| Crystal | Case | Functional | Remark | Relative energy of the final state (zero: separated neutral dangling bond and NH3 gas molecule) [eV] |
|---|---|---|---|---|
| SiO2/Si0.75Ge0.25(110) strained to Si | Si dangling bond (backed by three Si, a centre of the Pb family) near the interface, 0.9 Å into the Si0.75Ge0.25 from interface 1, total charge 0, reaction: Si• + NH3 → Si-NH2 + H | HISS | one path at one site in one model; the bonds that change differ from those named; the released atom ends up bonded, not free; the products have a lower arrangement; not checked against measurements | 0.82 |